Simulation summary

formula & symmetry & method & result \\
\hline
Ag2Hg2SiS5 & #5 & r²SCAN & ρ 5.76 g/cm^3; signed distance to the hull of all other phases (positive above) 27 meV atom⁻¹; cohesive energy 2.96 eV per atom \\
ordered Hg0.5Cd0.25Zn0.25Te & #160 & r²SCAN+rVV10 & ρ 6.85 g/cm^3; signed distance to the hull of all other phases (positive above) 19 meV atom⁻¹; cohesive energy 2.14 eV per atom \\
BeSc2Se4 & Fd-3m & r²SCAN & ρ 4.48 g/cm^3; signed distance to the hull of all other phases (positive above) 66 meV atom⁻¹; cohesive energy 4.75 eV per atom \\
BaLaY4O8 & #11 & r²SCAN & ρ 5.97 g/cm^3; signed distance to the hull of all other phases (positive above) 64 meV atom⁻¹; cohesive energy 6.79 eV per atom; electronic density of states at the Fermi level N(E_F) 0.12 per eV per atom \\
Rb6SbTe5O11F7 & #2 & r²SCAN+rVV10 & ρ 4.54 g/cm^3; signed distance to the hull of all other phases (positive above) 13 meV atom⁻¹; cohesive energy 3.85 eV per atom \\
Hf2Bi2N & #164 & r²SCAN & ρ 11.95 g/cm^3; cohesive energy 5.24 eV per atom; electronic density of states at the Fermi level N(E_F) 0.40 per eV per atom \\
GaSe2 & #2 & r²SCAN+rVV10 & ρ 4.92 g/cm^3; signed distance to the hull of all other phases (positive above) 89 meV atom⁻¹; cohesive energy 3.30 eV per atom \\
MgPdAu6 & #225 & r²SCAN & ρ 15.94 g/cm^3; signed distance to the hull of all other phases (positive above) 38 meV atom⁻¹; cohesive energy 3.50 eV per atom; electronic density of states at the Fermi level N(E_F) 0.33 per eV per atom \\
PdZn15P32 & #1 & r²SCAN & ρ 3.67 g/cm^3; signed distance to the hull of all other phases (positive above) 31 meV atom⁻¹; cohesive energy 3.12 eV per atom \\
Sr4Zn3Si3O13 & #218 & r²SCAN & ρ 3.68 g/cm^3; signed distance to the hull of all other phases (positive above) 115 meV atom⁻¹; cohesive energy 5.47 eV per atom \\
Hf12GaC9Bi6 & #162 & r²SCAN & ρ 11.46 g/cm^3; signed distance to the hull of all other phases (positive above) 48 meV atom⁻¹; cohesive energy 6.55 eV per atom; electronic density of states at the Fermi level N(E_F) 0.26 per eV per atom \\
Mn5Sc3Ti4O16 & P2/m & r²SCAN & ρ 4.37 g/cm^3; signed distance to the hull of all other phases (positive above) 55 meV atom⁻¹; cohesive energy 6.22 eV per atom; electronic density of states at the Fermi level N(E_F) 0.20 per eV per atom \\